Crystal; Symmetry; Case; Method; Remark; Result
Zn segregated at the Σ5 (310)[001] symmetric tilt grain boundary in fcc Cu; -; areal solute density 1/0.81 nm⁻²; RPBE; only its sign in r2SCAN was checked against measurements; Rice-Wang change in work of separation per solute atom, solute at its most stable site on either fracture surface (negative if embrittling) -0.12 eV
CHC* → C2* + H* on Hf/N-terminated HfN(100); -; -; harmonic transition-state theory on r2SCAN+rVV10//rev-vdW-DF2; "the same calculation in rev-vdW-DF2 missed its lab check on barriers; the program warned about an electronic state"; "200 °C forward rate constant, log10(k/s⁻¹) -1.6; 300 °C forward rate constant, log10(k/s⁻¹) 1.0; 400 °C forward rate constant, log10(k/s⁻¹) 2.8; log₁₀(k_−1/s⁻¹), reverse step, per site with θ = 1 for each reacting adsorbate, T = 300 °C 1.4"
reaction SnCl(OH)3(g) + e⁻ → Sn(OH)3(g) + Cl⁻(g); -; -; CCSD(T)//ωB97X-D3(BJ); not checked against measurements; thermodynamic threshold energy at 0 K 0.27 eV
monoclinic (P21/c) ZrO2 with Ce on 6.25% of the cation sites; -; stress-free, one quasi-random Zr30Ce2O64 cell; r²SCAN; -; "direction-averaged clamped-strain static permittivity 20.9; smallest principal value of εr^S (static) 17.5; second-largest principal static permittivity at constant strain 21.8; greatest principal value of the static relative permittivity tensor at zero strain change 23.5"
Ru2MgSc3; No. 123; -; r2SCAN with spin–orbit coupling; not checked against measurements; "SF, summed over both spins 24.6 Å⁻²; vF (Fermi-surface average) 5.47 ×10⁵ m/s; Fermi-level DOS per atom 0.580 states/(eV atom)"
gas-phase reaction Ti(vinyl)(NMe2)3 → Ti(NMe2)3 + vinyl; -; -; a collision-limit estimate on PBE0-D3(BJ); not checked against measurements; "maximum possible log10 k∞ at 200 °C, k∞ in s⁻¹ -14.1; maximum possible log10 k∞ at 300 °C, k∞ in s⁻¹ -8.4; maximum possible log10 k∞ at 400 °C, k∞ in s⁻¹ -4.3"
reaction Ti(N(CH3)2)(NH3)* → Ti(N(CH3)2)* + NH3* on N/Ti-terminated TiN(100); -; -; r2SCAN+rVV10//rev-vdW-DF2; the same calculation in rev-vdW-DF2 missed its lab check; activation barrier relative to the adsorbed reactant 0.86 eV
1,3-dimethylimidazol-2-ylidene adsorbed on amorphous SiO2 with 2.1 OSiMe3 and 2.1 OH per nm²; -; adsorbed as the whole molecule, 0.69 per square nanometre; r2SCAN+rVV10; "distant slab atoms move, so it may depend on the cell's size; one small patch, and a learned potential made the glass; the surface is metastable, as it has a lower form; at best metastable, as a reacted form is lower in r2SCAN+rVV10; a bond of the surface opens"; "E_def(surface) 5.07 eV; E(adsorbate in adsorbed geometry) − E(relaxed free adsorbate) 0.22 eV; interaction energy between the deformed adsorbate and the deformed surface -6.08 eV; Ec^nl contribution to E_ads -0.69 eV"